Calculated properties

Compound	Space group	Case	Method	Remark	ΔEf [eV atom⁻¹]
Ti2SnMoS8	C2/m	-	PET-MAD-S 1.6 (machine-learned potential)	-	-1.02
hexagonal Sc2CuSiN4	P-6m2	-	PET-OMat-S (machine-learned potential)	-	-0.75
BaPb2Sn3O9	P4/mmm	-	GGA-PBE	-	-1.61
IrPt2NiAl4	Pmm2	-	DFT-LDA	doubtful: it includes the strain energy of another functional's geometry	-0.86
YLuAl2O6	P-3m1	-	revTPSS	doubtful: it includes the strain energy of another functional's geometry	-3.33
trigonal ScGe2InTe5	P3m1	-	LAK	doubtful: it includes the strain energy of another functional's geometry	-0.36
hexagonal niobium phosphide	P6_3/mmc	optimized from the NiAs prototype	GGA-PBEsol	-	-1.06
orthorhombic NbAl	Cmme	-	PET-OMat-S (machine-learned potential)	-	-0.10